At the DFT-HSE06 level, the Ca-In pair (Ca_Ga–In_Ga) in hexagonal gallium nitride (charge +1, spin 1, about Cs symmetry, nucleus: Ca with 5 N at 2.19 to 2.90 Å, part of the defect, 2.26 Å from the atom with the most spin) (remark: the isotropic part lacks core polarization) shows a ⁴³Ca Fermi contact coupling of -16.8 MHz and an anisotropic ⁴³Ca hyperfine constant b (A∥ = a + 2b) of 3.01 MHz.

According to DD-PBE0 on HSE06 geometries, the Ca-Ti pair (Ca_Al–Ti_Al) in wurtzite aluminum nitride in P63mc (charge -1, spin 1/2, about Cs symmetry, nucleus: Ca with 5 N at 2.18 to 2.93 Å, part of the defect, 3.11 Å from the atom with the most spin) (remark: the isotropic part lacks core polarization) has a ⁴³Ca Fermi contact coupling of 0.18 MHz and an anisotropic ⁴³Ca hyperfine constant b (A∥ = a + 2b) of -0.20 MHz.